DFT results

Compound  System  Functional  Remark  Result
Si(100)-(2×1), with one H on each dimer atom  one impact of a neutral 15 eV Ar atom, incident along the normal, aimed at a point 0.1 Å from the middle of the widest gap between the top atoms, on a line that passes 1.91 Å from Si 1.2 Å below the top and 0.15 Å from Si 2.5 Å below the top, slab at 0 K, depths below the host's highest atom, negative above it  r²SCAN molecular dynamics  one trajectory, not a mean  distance from the impinging particle to its closest neighbor after 50.3 fs of simulation time 1.84 Å; distance from the impinging particle to its closest neighbor after 59.1 fs of simulation time 1.98 Å; distance from the impinging particle to its closest neighbor after 142.7 fs of simulation time 3.20 Å; distance from the impinging particle to its closest neighbor after 268.1 fs of simulation time 2.38 Å; distance from the impinging particle to its closest neighbor after 382.5 fs of simulation time 2.90 Å; distance from the impinging particle to its closest neighbor after 448.5 fs of simulation time 2.96 Å
α-quartz SiO2(0001) with 9.7 geminal silanols per nm², after 6.3 exchanges per nm² of OH for F  one impact of a neutral 25 eV Ar atom, incident along the normal, on a line that passes 0.42 Å from F at the top and 1.70 Å from H 0.1 Å below the top, slab at 0 K, depths below the host's highest atom, negative above it  r²SCAN molecular dynamics  one trajectory, not a mean  distance from the impinging particle to its closest neighbor after 1.2 fs of simulation time 3.25 Å; distance from the impinging particle to its closest neighbor after 7.1 fs of simulation time 2.60 Å; distance from the impinging particle to its closest neighbor after 13 fs of simulation time 1.99 Å; distance from the impinging particle to its closest neighbor after 20.4 fs of simulation time 1.57 Å; distance from the impinging particle to its closest neighbor after 34 fs of simulation time 1.96 Å; distance from the impinging particle to its closest neighbor after 50.2 fs of simulation time 2.12 Å
hydroxylated monoclinic HfO2(-111), with 2.3 terminal OH, 2.3 bridging OH and 2.3 H2O per nm²  one impact of a neutral 25 eV Ar atom, incident along the normal, on a line that passes 1.16 Å from H 0.2 Å above the top and 1.18 Å from O 0.3 Å below the top, slab at 0 K, depths below the host's highest atom, negative above it  r²SCAN molecular dynamics  one trajectory, not a mean  distance from the impinging particle to its closest neighbor after 42.1 fs of simulation time 2.18 Å; distance from the impinging particle to its closest neighbor after 51.6 fs of simulation time 2.09 Å; distance from the impinging particle to its closest neighbor after 59.4 fs of simulation time 1.96 Å; distance from the impinging particle to its closest neighbor after 71.3 fs of simulation time 2.08 Å; distance from the impinging particle to its closest neighbor after 97.1 fs of simulation time 2.77 Å; distance from the impinging particle to its closest neighbor after 107.7 fs of simulation time 3.27 Å
initially bare TiN(100), after 11.2 exchanges per nm² of N for 2 O  one impact of a neutral 25 eV Ar atom, incident along the normal, on a line that passes 1.72 Å from O 0.4 Å above the top and 1.61 Å from O 0.2 Å above the top, slab at 0 K, depths below the host's highest atom, negative above it  r²SCAN molecular dynamics  one trajectory, not a mean  distance from the impinging particle to its closest neighbor after 1.2 fs of simulation time 3.60 Å; distance from the impinging particle to its closest neighbor after 7.1 fs of simulation time 3.04 Å; distance from the impinging particle to its closest neighbor after 13 fs of simulation time 2.54 Å; distance from the impinging particle to its closest neighbor after 19 fs of simulation time 2.16 Å; distance from the impinging particle to its closest neighbor after 26.6 fs of simulation time 1.72 Å; distance from the impinging particle to its closest neighbor after 29.4 fs of simulation time 1.63 Å